Simulation summary

r²SCAN gives AlTa5 (space group Cmmm, no. 65) an energy of formation of -0.08 eV/atom.